Calculated properties

We ran HSE06 on a substitutional Ca impurity at the Zr site in m-zirconia (charge -1, spin 1/2, about C1 symmetry, nucleus: Zr with 7 O at 2.03 to 2.31 Å, 4.55 Å from the atom with the most spin) (remark: this charge is never the stable one; the isotropic part lacks core polarization) and found that its anisotropic component (A∥ − A_iso)/2 of the ⁹¹Zr hyperfine tensor is -0.39 MHz.